Calculated properties

Compound  Space group  Case  Functional  Remark  Result
BSe (boron monoselenide)  -  two-dimensional (2D) nanosheet, bilayer, 180° twist, Se on top of Se  HSE06+D3  -  VBM depth below vacuum 6.13 eV
W-Pt-Rh-Co compound WPtRhCo  Pma2  periodic 2/2 multilayer  DFT-HSE06  doubtful: it includes the strain energy of another functional's geometry  heat of formation -0.22 eV per atom
Ga4TeSeS2  P3m1  periodic 2/2 multilayer  r²SCAN+D3(BJ)  doubtful  average electron effective mass 0.20 m_0
Ti-Fe-Ir-Rh compound Ti4Fe2IrRh  P4/mmm  periodic 1/1 multilayer  MACE-MPA-0 (machine-learned potential)  -  mean atomic volume 14.2 Å3/atom